clean (0001) surface of ruthenium, reaction Ru(tmm)(CO)3 → Ru(tmm)(CO)2* + CO* (Ru(tmm)(CO)3 = tricarbonyl(trimethylenemethane)ruthenium) at a full inhibitor layer of butylamine (bound by BuNH2 → C4H10N* + ½ H2; 2.5 per nm²), less one molecule per cell,, 1.57 nm² cell, gas at 10 Pa / transition-state theory on optB88-vdW//r²SCAN+rVV10 (remark: not checked against measurements; with estimated vibrations) / Arrhenius activation energy of the reaction from the adsorbed state at 250 °C: 0.12 eV / decadic logarithm of the rate coefficient in s⁻¹ for reaction out of the adsorbed state at 250 °C: 12.0 / log10(k_−1/s⁻¹) for the reverse step at 250 °C: 10.0 / lg(r_f / s⁻¹) per site, reverse reaction excluded, T = 250 °C: 4.2